Computed values

We ran DD-RSH-CAM on a Cr interstitial defect (Crᵢ) in cubic Sc₂O₃ (remark: a lower state may be missing; this method missed its lab check on levels) and found that its zero-phonon line energy E_ZPL for capture of a hole by the defect with charge +2 is 4.15 eV, its E_rel (h⁺ capture at q = +2) is 1.84 eV, its mean phonon energy ħω for hole capture at q = +2 is 66 meV, its Huang–Rhys factor (lower bound) for hole capture in the +2 charge state is 28.1, its classical hole capture barrier (q = +2) is 0.72 eV and its peak photon energy emitted if hole capture by the +2 charge state is radiative is 2.31 eV.
We ran HSE06 hybrid DFT on N at the O position (N_O) in rock-salt MgO (remark: not checked against measurements) and found that its E_ZPL (electron capture, initial charge 0) is 4.10 eV, its structural relaxation energy after a defect of charge 0 captures an electron is 1.29 eV, its mean phonon energy of the q → q − 1 electron-capture transition with q = 0 is 71 meV, its lower bound on the HR factor for electron capture at charge 0 is 18.2, its classical electron capture barrier ΔE_b (initial charge 0) is 1.53 eV and its peak emission energy E_em for electron capture at charge 0 (if radiative) is 2.81 eV.
When P at the Al position (P_Al) in ordered Sc₀.₁₂₅Al₀.₈₇₅N (Cm) (alloy with ordered site occupancy, 2a crystallographic site with 4 adjacent nitrogen atoms, 1.91 Å away on average) is calculated with HSE06 hybrid DFT (remark: a charge may not be stable), the zero-phonon line energy E_ZPL for capture of a hole by the defect with charge -1 is 4.41 eV, the E_rel (h⁺ capture at q = -1) is 1.54 eV, the mean phonon energy ħω for hole capture at q = -1 is 52 meV, the Huang–Rhys factor (lower bound) for hole capture in the -1 charge state is 29.5, the classical hole capture barrier (q = -1) is 1.34 eV and the peak photon energy emitted if hole capture by the -1 charge state is radiative is 2.87 eV.
When Ba at the Zr position (Ba_Zr) in monoclinic ZrO₂ (P2₁/c) is calculated with r2SCAN with HSE06 band edges + a polaron self-interaction correction, the E_ZPL (electron capture, initial charge -1) is 3.61 eV, the structural relaxation energy after a defect of charge -1 captures an electron is 1.28 eV, the mean phonon energy of the q → q − 1 electron-capture transition with q = -1 is 71 meV, the lower bound on the HR factor for electron capture at charge -1 is 18.2, the classical electron capture barrier ΔE_b (initial charge -1) is 1.05 eV and the emission linewidth at room temperature for electron capture by the -1 charge state is 0.76 eV.
We ran HSE06 hybrid DFT on Zr at the Mo position (Zr_Mo) in molybdenite (MoS₂) (P6₃/mmc) and found that its zero-phonon line energy E_ZPL for capture of a hole by the defect with charge -2 is 0.73 eV, its E_rel (h⁺ capture at q = -2) is 0.02 eV, its peak photon energy emitted if hole capture by the -2 charge state is radiative is 0.71 eV and its PL band width W(300 K) for hole capture by the -2 state is 0.07 eV.
We ran DD-RSH-CAM on a P interstitial defect (Pᵢ) in beta-Si₃N₄ (remark: a lower state may be missing; this method missed its lab check on levels) and found that its zero-phonon line energy E_ZPL for capture of a hole by the defect with charge -1 is 3.79 eV, its E_rel (h⁺ capture at q = -1) is 0.79 eV, its mean phonon energy ħω for hole capture at q = -1 is 81 meV, its Huang–Rhys factor (lower bound) for hole capture in the -1 charge state is 9.8, its classical hole capture barrier (q = -1) is 2.84 eV and its peak photon energy emitted if hole capture by the -1 charge state is radiative is 3.00 eV.
We ran DD-RSH-CAM on Ga on C's site in 3C-SiC (F-43m) (remark: this method missed its lab check on levels) and found that its zero-phonon line energy E_ZPL for capture of a hole by the defect with charge -1 is 1.84 eV, its E_rel (h⁺ capture at q = -1) is 0.37 eV, its mean phonon energy ħω for hole capture at q = -1 is 79 meV, its Huang–Rhys factor (lower bound) for hole capture in the -1 charge state is 4.6, its classical hole capture barrier (q = -1) is 1.48 eV and its peak photon energy emitted if hole capture by the -1 charge state is radiative is 1.47 eV.
We ran HSE06 hybrid DFT on a Na interstitial defect (Naᵢ) in α-quartz SiO₂ (P3₂21) (remark: a lower state may be missing; this method missed its lab check on levels) and found that its zero-phonon line energy E_ZPL for capture of a hole by the defect with charge 0 is 7.63 eV, its E_rel (h⁺ capture at q = 0) is 2.97 eV, its mean phonon energy ħω for hole capture at q = 0 is 68 meV, its Huang–Rhys factor (lower bound) for hole capture in the 0 charge state is 43.8, its classical hole capture barrier (q = 0) is 1.83 eV and its peak photon energy emitted if hole capture by the 0 charge state is radiative is 4.67 eV.
When Sr at the Hf position (Sr_Hf) in polar orthorhombic HfO₂ (Pca2₁) is calculated with DD-RSH-CAM, the E_ZPL (electron capture, initial charge -1) is 5.27 eV, the structural relaxation energy after a defect of charge -1 captures an electron is 1.62 eV, the mean phonon energy of the q → q − 1 electron-capture transition with q = -1 is 67 meV, the lower bound on the HR factor for electron capture at charge -1 is 24.1, the classical electron capture barrier ΔE_b (initial charge -1) is 2.05 eV and the peak emission energy E_em for electron capture at charge -1 (if radiative) is 3.65 eV.
When interstitial Al in wurtzite GaN (P63mc) is calculated with r2SCAN with HSE06 band edges (remark: a lower state may be missing), the zero-phonon line energy E_ZPL for capture of a hole by the defect with charge +1 is 2.28 eV, the E_rel (h⁺ capture at q = +1) is 1.44 eV, the mean phonon energy ħω for hole capture at q = +1 is 39 meV, the classical hole capture barrier (q = +1) is 0.12 eV and the PL band width W(300 K) for hole capture by the +1 state is 0.70 eV.
When a Mo interstitial defect (Moᵢ) in alpha-AlF₃ (R3̄c) is calculated with HSE06 hybrid DFT (remark: a lower state may be missing; this method missed its lab check on levels), the zero-phonon line energy E_ZPL for capture of a hole by the defect with charge +1 is 6.34 eV, the E_rel (h⁺ capture at q = +1) is 1.47 eV, the mean phonon energy ħω for hole capture at q = +1 is 74 meV, the Huang–Rhys factor (lower bound) for hole capture in the +1 charge state is 19.9, the classical hole capture barrier (q = +1) is 4.05 eV and the peak photon energy emitted if hole capture by the +1 charge state is radiative is 4.87 eV.
We ran HSE06 hybrid DFT on a K interstitial defect (Kᵢ) in rutile TiO₂ (P4₂/mnm) (remark: a lower state may be missing; this method missed its lab check on levels) and found that its zero-phonon line energy E_ZPL for capture of a hole by the defect with charge 0 is 3.15 eV, its E_rel (h⁺ capture at q = 0) is 0.87 eV, its mean phonon energy ħω for hole capture at q = 0 is 80 meV, its Huang–Rhys factor (lower bound) for hole capture in the 0 charge state is 10.9, its classical hole capture barrier (q = 0) is 1.48 eV and its peak photon energy emitted if hole capture by the 0 charge state is radiative is 2.27 eV.
When Pd on Ga's site in zinc-blende GaAs (F-43m) is calculated with DD-RSH-CAM (remark: a charge may not be stable; a lower state may be missing), the E_ZPL (electron capture, initial charge 0) is 0.93 eV, the structural relaxation energy after a defect of charge 0 captures an electron is 0.20 eV, the mean phonon energy of the q → q − 1 electron-capture transition with q = 0 is 20 meV, the lower bound on the HR factor for electron capture at charge 0 is 10.2, the classical electron capture barrier ΔE_b (initial charge 0) is 0.66 eV and the peak emission energy E_em for electron capture at charge 0 (if radiative) is 0.73 eV.
We ran r2SCAN with HSE06 band edges on a Cr interstitial defect (Crᵢ) in ordered In₀.₁₂₅Al₀.₈₇₅N (Cm) (atomically ordered alloy) (remark: a lower state may be missing; an unsure finite-size correction) and found that its E_ZPL (electron capture, initial charge +3) is 2.35 eV, its structural relaxation energy after a defect of charge +3 captures an electron is 0.62 eV, its mean phonon energy of the q → q − 1 electron-capture transition with q = +3 is 81 meV, its lower bound on the HR factor for electron capture at charge +3 is 7.7, its classical electron capture barrier ΔE_b (initial charge +3) is 1.21 eV and its emission linewidth at room temperature for electron capture by the +3 charge state is 0.55 eV.
We ran DD-RSH-CAM on B at the Ba position (B_Ba) in rhombohedral BaTiO₃ (remark: not converged with the cell's size; this method missed its lab check on levels) and found that its zero-phonon line energy E_ZPL for capture of a hole by the defect with charge 0 is 3.75 eV, its E_rel (h⁺ capture at q = 0) is 1.10 eV, its mean phonon energy ħω for hole capture at q = 0 is 85 meV, its Huang–Rhys factor (lower bound) for hole capture in the 0 charge state is 13.0, its classical hole capture barrier (q = 0) is 1.58 eV and its peak photon energy emitted if hole capture by the 0 charge state is radiative is 2.64 eV.
We ran HSE06 hybrid DFT on a Mo interstitial defect (Moᵢ) in 1T-HfS₂ (P3̄m1) (remark: a lower state may be missing; a less sure level; this method missed its lab check on levels) and found that its E_ZPL (electron capture, initial charge +3) is 1.01 eV, its structural relaxation energy after a defect of charge +3 captures an electron is 0.41 eV, its mean phonon energy of the q → q − 1 electron-capture transition with q = +3 is 21 meV, its lower bound on the HR factor for electron capture at charge +3 is 19.2, its classical electron capture barrier ΔE_b (initial charge +3) is 0.22 eV and its peak emission energy E_em for electron capture at charge +3 (if radiative) is 0.60 eV.
We ran HSE06 hybrid DFT on Cr at the Ta position (Cr_Ta) in B-Ta₂O₅ (C2/c) (remark: this method missed its lab check on levels) and found that its E_ZPL (electron capture, initial charge -1) is 2.84 eV, its structural relaxation energy after a defect of charge -1 captures an electron is 1.29 eV, its mean phonon energy of the q → q − 1 electron-capture transition with q = -1 is 85 meV, its lower bound on the HR factor for electron capture at charge -1 is 15.1, its classical electron capture barrier ΔE_b (initial charge -1) is 0.47 eV and its peak emission energy E_em for electron capture at charge -1 (if radiative) is 1.55 eV.
When C on F's site in rutile MgF2 (P42/mnm) is calculated with r2SCAN with HSE06 band edges, the E_ZPL (electron capture, initial charge +1) is 5.25 eV, the structural relaxation energy after a defect of charge +1 captures an electron is 5.33 eV, the mean phonon energy of the q → q − 1 electron-capture transition with q = +1 is 28 meV, the lower bound on the HR factor for electron capture at charge +1 is 190.9 and the classical electron capture barrier ΔE_b (initial charge +1) is 0.00 eV.
When S at the Ge position (S_Ge) in zinc-blende Ge₀.₅Si₀.₅ is calculated with r2SCAN with HSE06 band edges, the zero-phonon line energy E_ZPL for capture of a hole by the defect with charge 0 is 0.74 eV, the E_rel (h⁺ capture at q = 0) is 0.08 eV and the PL band width W(300 K) for hole capture by the 0 state is 0.15 eV.
We ran HSE06 hybrid DFT on a Mo interstitial defect (Moᵢ) in cubic ZnSe (remark: a lower state may be missing; this method missed its lab check on levels) and found that its zero-phonon line energy E_ZPL for capture of a hole by the defect with charge +1 is 1.36 eV, its E_rel (h⁺ capture at q = +1) is 0.29 eV, its mean phonon energy ħω for hole capture at q = +1 is 24 meV, its Huang–Rhys factor (lower bound) for hole capture in the +1 charge state is 11.9, its classical hole capture barrier (q = +1) is 1.00 eV and its peak photon energy emitted if hole capture by the +1 charge state is radiative is 1.07 eV.
We ran DD-RSH-CAM on Mo at the Mg position (Mo_Mg) in normal spinel MgAl₂O₄ and found that its zero-phonon line energy E_ZPL for capture of a hole by the defect with charge +1 is 5.16 eV, its E_rel (h⁺ capture at q = +1) is 1.50 eV, its mean phonon energy ħω for hole capture at q = +1 is 88 meV, its Huang–Rhys factor (lower bound) for hole capture in the +1 charge state is 17.0, its classical hole capture barrier (q = +1) is 2.24 eV and its peak photon energy emitted if hole capture by the +1 charge state is radiative is 3.67 eV.
When a substitutional F dopant (F_Si) in Si-I is calculated with r2SCAN with HSE06 band edges, the E_ZPL (electron capture, initial charge +1) is 0.66 eV, the structural relaxation energy after a defect of charge +1 captures an electron is 0.13 eV, the mean phonon energy of the q → q − 1 electron-capture transition with q = +1 is 46 meV, the lower bound on the HR factor for electron capture at charge +1 is 2.7, the classical electron capture barrier ΔE_b (initial charge +1) is 0.56 eV and the emission linewidth at room temperature for electron capture by the +1 charge state is 0.21 eV.
We ran HSE06 hybrid DFT on a N interstitial defect (Nᵢ) in ordered InAs₀.₂₅P₀.₇₅ (P4̄3m) (atomically ordered alloy) (remark: a lower state may be missing; this method missed its lab check on levels) and found that its E_ZPL (electron capture, initial charge +1) is 0.83 eV, its structural relaxation energy after a defect of charge +1 captures an electron is 0.28 eV, its mean phonon energy of the q → q − 1 electron-capture transition with q = +1 is 35 meV, its lower bound on the HR factor for electron capture at charge +1 is 8.0, its classical electron capture barrier ΔE_b (initial charge +1) is 0.27 eV and its peak emission energy E_em for electron capture at charge +1 (if radiative) is 0.55 eV.
We ran HSE06 hybrid DFT on As at the O position (As_O) in alpha-quartz GeO₂ (P3₁21) (remark: not checked against measurements) and found that its zero-phonon line energy E_ZPL for capture of a hole by the defect with charge -1 is 4.56 eV, its E_rel (h⁺ capture at q = -1) is 1.18 eV, its mean phonon energy ħω for hole capture at q = -1 is 51 meV, its Huang–Rhys factor (lower bound) for hole capture in the -1 charge state is 23.0, its classical hole capture barrier (q = -1) is 2.42 eV and its peak photon energy emitted if hole capture by the -1 charge state is radiative is 3.38 eV.
We ran HSE06 hybrid DFT on Cu at the Al position (Cu_Al) in α-Al₂O₃ (R3̄c) (remark: this method missed its lab check on levels) and found that its zero-phonon line energy E_ZPL for capture of a hole by the defect with charge -2 is 5.11 eV, its E_rel (h⁺ capture at q = -2) is 1.62 eV, its mean phonon energy ħω for hole capture at q = -2 is 64 meV, its Huang–Rhys factor (lower bound) for hole capture in the -2 charge state is 25.3, its classical hole capture barrier (q = -2) is 1.89 eV and its peak photon energy emitted if hole capture by the -2 charge state is radiative is 3.50 eV.
We ran DD-RSH-CAM on Hf at the Y position (Hf_Y) in trigonal YOF (remark: a charge may not be stable; this method missed its lab check on levels) and found that its zero-phonon line energy E_ZPL for capture of a hole by the defect with charge 0 is 7.15 eV, its E_rel (h⁺ capture at q = 0) is 1.34 eV, its mean phonon energy ħω for hole capture at q = 0 is 61 meV, its Huang–Rhys factor (lower bound) for hole capture in the 0 charge state is 22.0, its classical hole capture barrier (q = 0) is 6.29 eV and its peak photon energy emitted if hole capture by the 0 charge state is radiative is 5.81 eV.
When a Li interstitial defect (Liᵢ) in ZrSiO₄ (I4₁/amd) is calculated with DD-RSH-CAM (remark: a lower state may be missing; this method missed its lab check on levels), the zero-phonon line energy E_ZPL for capture of a hole by the defect with charge 0 is 6.66 eV, the E_rel (h⁺ capture at q = 0) is 0.95 eV, the mean phonon energy ħω for hole capture at q = 0 is 93 meV, the Huang–Rhys factor (lower bound) for hole capture in the 0 charge state is 10.2, the classical hole capture barrier (q = 0) is 8.62 eV and the peak photon energy emitted if hole capture by the 0 charge state is radiative is 5.71 eV.
We ran DD-RSH-CAM on interstitial C in wurtzite CdSe (P63mc) (remark: a lower state may be missing; this method missed its lab check on levels) and found that its zero-phonon line energy E_ZPL for capture of a hole by the defect with charge 0 is 1.30 eV, its E_rel (h⁺ capture at q = 0) is 0.54 eV, its mean phonon energy ħω for hole capture at q = 0 is 49 meV, its classical hole capture barrier (q = 0) is 0.27 eV, its peak photon energy emitted if hole capture by the 0 charge state is radiative is 0.76 eV and its PL band width W(300 K) for hole capture by the 0 state is 0.45 eV.
We ran DD-RSH-CAM on a W interstitial defect (Wᵢ) in ceria (CeO₂) (remark: a lower state may be missing; a charge may not be stable; this method missed its lab check on levels) and found that its zero-phonon line energy E_ZPL for capture of a hole by the defect with charge +3 is 2.64 eV, its E_rel (h⁺ capture at q = +3) is 0.70 eV, its mean phonon energy ħω for hole capture at q = +3 is 58 meV, its Huang–Rhys factor (lower bound) for hole capture in the +3 charge state is 12.1, its classical hole capture barrier (q = +3) is 1.36 eV and its peak photon energy emitted if hole capture by the +3 charge state is radiative is 1.95 eV.
When Cr on In's site in In3AlAs4 (P-43m) (an ordered alloy) is calculated with HSE06 hybrid DFT (remark: this method missed its lab check on levels), the zero-phonon line energy E_ZPL for capture of a hole by the defect with charge -1 is 0.54 eV, the E_rel (h⁺ capture at q = -1) is 0.18 eV, the mean phonon energy ħω for hole capture at q = -1 is 22 meV, the Huang–Rhys factor (lower bound) for hole capture in the -1 charge state is 8.1, the classical hole capture barrier (q = -1) is 0.18 eV and the peak photon energy emitted if hole capture by the -1 charge state is radiative is 0.36 eV.
When interstitial C in CaF2 (Fm-3m) is calculated with DD-RSH-CAM (remark: a lower state may be missing; this method missed its lab check on levels), the zero-phonon line energy E_ZPL for capture of a hole by the defect with charge +1 is 6.77 eV, the E_rel (h⁺ capture at q = +1) is 2.96 eV, the mean phonon energy ħω for hole capture at q = +1 is 66 meV, the Huang–Rhys factor (lower bound) for hole capture in the +1 charge state is 44.9, the classical hole capture barrier (q = +1) is 1.22 eV and the peak photon energy emitted if hole capture by the +1 charge state is radiative is 3.81 eV.
When As at the N position (As_N) in hexagonal InN is calculated with HSE06 hybrid DFT (remark: an unsure finite-size correction; not converged with the cell's size; this method missed its lab check on levels), the E_ZPL (electron capture, initial charge +1) is 0.47 eV, the structural relaxation energy after a defect of charge +1 captures an electron is 0.31 eV, the mean phonon energy of the q → q − 1 electron-capture transition with q = +1 is 45 meV, the lower bound on the HR factor for electron capture at charge +1 is 6.7 and the classical electron capture barrier ΔE_b (initial charge +1) is 0.02 eV.